Computed values

- Ta2TiN5 (Cmcm, no. 63): r²SCAN E_form -1.11 eV per atom
- (0 1 0)-oriented Zr2Se surface (Pnnm, no. 58): r²SCAN+rVV10 work function 3.63 eV